Q: What does r²SCAN+rVV10 with HSE06 band edges give for a P4/n SrBr₂(001)/F-43m GaAs(110) junction?
A: The band offset VBM(SrBr₂) − VBM(GaAs) is -2.10 eV and the band offset CBM(SrBr₂) − CBM(GaAs) is 2.10 eV.

Q: What does r²SCAN+rVV10 with HSE06 band edges give for a Pnma SrHfO₃(010)/P4mm BaTiO₃(100) junction?
A: The band offset VBM(SrHfO₃) − VBM(BaTiO₃) is -0.433 eV and the band offset CBM(SrHfO₃) − CBM(BaTiO₃) is 2.03 eV.

Q: What does r²SCAN+rVV10 with HSE06 band edges give for a Fd-3m ZnGa₂O₄(100)/I-42d CuAlTe₂(001) junction?
A: The band offset VBM(ZnGa₂O₄) − VBM(CuAlTe₂) is -3.30 eV and the band offset CBM(ZnGa₂O₄) − CBM(CuAlTe₂) is -0.995 eV.

Q: What does r²SCAN+rVV10 with HSE06 band edges give for C2/c BiO2(111) on Pmn21 Ag3AsS4(010)?
A: The band offset VBM(BiO₂) − VBM(Ag₃AsS₄) is -1.42 eV and the band offset CBM(BiO₂) − CBM(Ag₃AsS₄) is -0.703 eV.

Q: What does r²SCAN+rVV10 with HSE06 band edges give for Ia-3 Y2O3(110) on I-42d CuAlS2(110)?
A: The band offset VBM(Y₂O₃) − VBM(CuAlS₂) is -2.80 eV and the band offset CBM(Y₂O₃) − CBM(CuAlS₂) is -0.257 eV.

Q: What does r²SCAN+rVV10 with HSE06 band edges give for I4/mmm KAgO(110) on P63/mmc MoTe2(0001)?
A: The band offset VBM(KAgO) − VBM(MoTe₂) is 0.159 eV and the band offset CBM(KAgO) − CBM(MoTe₂) is 1.91 eV.

Q: What does r²SCAN+rVV10 with HSE06 band edges give for a P2₁/c LaVO₄(010)/Fd-3m Si(111) junction?
A: The band offset VBM(LaVO₄) − VBM(Si) is -3.67 eV and the band offset CBM(LaVO₄) − CBM(Si) is 0.330 eV.

Q: What does r²SCAN+rVV10 with HSE06 band edges give for an I-42d AgAlS₂(103)/I-42m Cu₂CdSnS₄(103) junction?
A: The band offset VBM(AgAlS₂) − VBM(Cu₂CdSnS₄) is -1.03 eV and the band offset CBM(AgAlS₂) − CBM(Cu₂CdSnS₄) is 1.10 eV.